When rhombohedral AcPdI (space group R-3m) is calculated with r2SCAN+rVV10, the me* is 1.00 mₑ.
When orthorhombic Sr3InAs3 (space group Pnma) is calculated with r2SCAN+rVV10, the me* is 0.31 mₑ.
We ran r2SCAN+rVV10 on cubic Fr2AuAsCl6 (space group Fm-3m) and found that its me* is 0.27 mₑ.
We ran r2SCAN+rVV10 on K2Ba2O3 (space group C2/m) and found that its me* is 0.57 mₑ.
When orthorhombic LaNbRh2Sb2 (space group Pmn21) is calculated with r2SCAN, the me* is 0.70 mₑ.
We ran r2SCAN+rVV10 on tetragonal CsDyTe4 (space group P4/nbm) and found that its me* is 0.60 mₑ.
When monoclinic C18H17N3O (space group P21) is calculated with r2SCAN+rVV10, the me* is 37.00 mₑ.
When orthorhombic AgHg2PO4 (space group Pbam) is calculated with r2SCAN, the me* is 0.37 mₑ.
When triclinic C22H15NOS (space group P-1) is calculated with r2SCAN+rVV10, the me* is 9.60 mₑ.
We ran r2SCAN on CuGaW2O8 (space group C2/c) and found that its me* is 2.00 mₑ.
When KCe2InBr8 (space group P2/m) is calculated with r2SCAN+U, the me* is 40.00 mₑ.
When orthorhombic Tl3IrF6 (space group Immm) is calculated with r2SCAN, the me* is 0.56 mₑ.
We ran r2SCAN+rVV10 on Tl2InCl3 (space group Cmcm) and found that its me* is 0.53 mₑ.
We ran r2SCAN on hexagonal Ba3(BO3)As (space group P63/mmc) and found that its me* is 1.10 mₑ.
We ran r2SCAN+U on triclinic Li3MnAl2O6 (space group P-1) and found that its me* is 3.90 mₑ.
We ran r2SCAN+rVV10 on BaI2 (space group P-62m) and found that its me* is 0.55 mₑ.